According to RPBE//rev-vdW-DF2, AlCl2* dissociation to AlCl* + Cl* at the (100) surface of rhodium has an intrinsic activation energy of the surface step, from the adsorbed reactant of 0.11 eV.

At the RPBE//rev-vdW-DF2 level, the reaction (CH3)2NNH2* → CH3N(CH2)NH2* + H* on Ru(0001) precovered with 3.1 Me-amd per nm² (1.59 nm² cell, Me-amd: N,N'-dimethylacetamidinate) (remark: the reactant is unbound in this method, so this means little) shows an intrinsic activation energy of the surface step, from the adsorbed reactant of 0.77 eV.

At the r2SCAN+rVV10//rev-vdW-DF2 level, Ir(acac)(CO)2_ad → Ir(CH3C(O)CC(CH3)O)(CO)2_ad + H_ad on iridium (111) bearing 15.5 preadsorbed Zn per nm² (1.61 nm² cell, acac: acetylacetonate) (remark: the same calculation in rev-vdW-DF2 missed its lab check on clean surfaces' barriers) shows an intrinsic activation energy of the surface step, from the adsorbed reactant of 2.69 eV and a transition-state energy relative to the gas-phase reactant of 1.55 eV.

At the optB88-vdW//rev-vdW-DF2 level, Al(CH3)2ClI* → Al(CH3)ClI* + CH3* on the Al/Cu-terminated θ-CuAl2(101) surface (remark: the same calculation in rev-vdW-DF2 missed its lab check; an earlier saddle may be higher) shows an intrinsic activation energy of the surface step, from the adsorbed reactant of 0.73 eV.

According to RPBE//rev-vdW-DF2, SiHCl3(ads) → SiHCl2(ads) + Cl(ads) on CoSi2(111) (Si termination, Si precoverage 16.1 nm⁻²) (in-plane cell area 1.12 nm²) (remark: the reactant is unbound in this method, so this means little) has an intrinsic activation energy of the surface step, from the adsorbed reactant of 1.04 eV.

At the r2SCAN+rVV10//rev-vdW-DF2 level, the dissociation of adsorbed SiI2OH into adsorbed SiI2 and OH on Si-terminated hexagonal MoSi2(10-11) (remark: the same calculation in rev-vdW-DF2 missed its lab check) shows an intrinsic activation energy of the surface step, from the adsorbed reactant of 0.15 eV.

According to RPBE//rev-vdW-DF2, the reaction Ru(acac)2(CO)2* → Ru(acac)2(CO)* + CO* on Al/Ru-terminated RuAl(110) (acac: acetylacetonate) (remark: the reactant is unbound in this method, so this means little) has an intrinsic activation energy of the surface step, from the adsorbed reactant of 0.10 eV.

According to optB88-vdW//rev-vdW-DF2, Mo((CH3)3CN)2(N(CH3)2)2* → Mo((CH3)3CN)2(CH3NCH2)(N(CH3)2)* + H* on Mo(110) with 4.6 CN/nm² preadsorbed (in-plane cell area 1.75 nm²) (remark: the same calculation in rev-vdW-DF2 missed its lab check on clean surfaces' barriers; the surface itself rearranges; the layer rearranges into a higher form than its reference, and a lower one may exist) has an intrinsic activation energy of the surface step, from the adsorbed reactant of 0.64 eV and a transition-state energy relative to the gas-phase reactant of -1.79 eV.